| Crystal | Case | Functional | Remark | Result |
|---|---|---|---|---|
| splitting of surface-bound C₆H₆ into surface-bound cyclo[CCHCHCHCHCH] and one H adatom on the (110) face of tungsten | - | harmonic transition-state theory on optB88-vdW//rev-vdW-DF2 | the same calculation in rev-vdW-DF2 missed its lab check on barriers | log10(kf/s⁻¹) at 200 °C 5.5; log10(kf/s⁻¹) at 300 °C 6.9; log10(kf/s⁻¹) at 400 °C 7.9; log10 of the backward rate constant in site⁻¹ s⁻¹ at 300 °C and unit coverages 5.7; log10 of the probability of reaction per surface impingement from the gas at 300 °C 0.0 |
| one Zn atom on suspended single-layer 1H-MoS₂ with two adjacent S2 double vacancies, each an empty column | - | HSE06+rVV10 on r²SCAN+rVV10 geometries | the same calculation in r2SCAN+rVV10 missed its lab check | binding energy at the most stable site, relative to the free atom (positive = bound) 1.64 eV; saddle-point energy for permeation relative to the free atom 0.17 eV; most favourable site energy, adatom on the perfect sheet taken as zero -1.43 eV; ΔETS for passing through the sheet (ref. adatom on pristine sheet) 0.38 eV |
| zinc-blende Si₀.₅Ge₀.₅ | copper replacing silicon (Cu_{Si}), an ordered alloy, charge -2, spin 1/2, about Cs symmetry, nucleus: Si with 4 Ge at 2.40 to 2.41 Å, 6.12 Å from the atom with the most spin, mean of 2 alike | DD-PBE0 on HSE06 geometries | the isotropic part lacks core polarization | isotropic ²⁹Si hyperfine parameter A_iso -7.52 MHz; A_dip(²⁹Si) (A∥ = A_iso + 2A_dip) -1.68 MHz |
| Al(111)/wz-Al₀.₆₇Sc₀.₃₃N(0001)/Al(111) heterostructure under short-circuit conditions | 16 cation planes thick, ordered alloy with zigzag chains of the rarer cation, fcc Al strained to fit the film, abrupt single-domain model | RPBE on r²SCAN+rVV10 geometries | the same calculation in HSE06 missed its lab check; an electrode reconstructed | Φn (P pointing away from the interface) 0.79 eV; electron barrier Φe at the interface with positive bound polarization charge 0.97 eV; hole injection barrier at the electrode from which the polarization points away 2.18 eV; p-type Schottky barrier with polarisation pointing towards the interface 2.00 eV |
| (OH + H)/AlN(101̄0) at full coverage (one OH atop each surface Al, one H atop each surface N) | band of the bend of NH bonded to three Al (10 modes per cell), 0.9 nm² cell | PBEsol | - | intensity-weighted average harmonic wavenumber 920 cm-1 |
| HfF₄(100) with a single extra HfF₄ formula unit | reaction Hf(CH3)2* + 2 F* → HfF2(CH3)2(g) at the added Hf atom (originally bonded to 6 F), 1.52 nm² cell | r²SCAN+rVV10 | not checked against measurements | energy change on desorption of the etch product 1.98 eV |
| CoCp(CO)2 adsorbed on α-cristobalite SiO2(101) with 4.9 single silanols per nm² | coverage 0.61 per nm², intact | HSE06-D3//r²SCAN+rVV10 | the same calculation in r2SCAN+rVV10 missed its lab check | binding energy to the surface (negative if bound) -0.83 eV |
| Ca,O-codoped wurtzite Al₀.₆₇Sc₀.₃₃N with 2.08% of the cation sites occupied by Ca and 2.08% of the anion sites by O | stress-free, one quasi-random Al31Sc16CaN47O cell, single domain | PBEsol | the same calculation in r2SCAN+rVV10 missed its lab check | piezoelectric tensor component d33 36.1 pm/V; piezoelectric tensor component d31 -12.7 pm/V; piezoelectric tensor component d15 -2.7 pm/V; effective piezoelectric coefficient d33,f of a clamped film along c 16.62 pm/V |